Simulation summary

2H-Si0.5Ge0.5 was studied in GGA-PBEsol, where its shear modulus (VRH average) equals 57.04 GPa, its VRH Young's modulus equals 138.7 GPa, its C11 equals 167.3 GPa, its C12 equals 45.18 GPa and its C13 equals 28.74 GPa.